Computed values

At the DFT (r2SCAN) level, Br(S) (next to 3 Pt) in Sn2Pt3S2Se8 (P3m1, trigonal) (1/6 substitution) shows a DOS within ~0.4 eV of EF of 0.200 states/eV per atom.
According to r²SCAN+rVV10, Cd3HgZn3Te7 (R3m, rhombohedral) has a calculated largest spacing between adjacent energy levels near the Fermi level of 0.734 eV and a calculated energy separation between the highest filled and lowest empty states of 0.734 eV.
According to SevenNet-l3i5 (machine-learned potential), Ti8SiGeC4S2 (Imm2) has an average volume per atom of 13 Å^3/atom.
At the MACE-MPA-0 (machine-learned potential) level, Hf2Fe2Ir4CoNi3Ga4 (Fmm2, orthorhombic) shows a K0 of 195 GPa.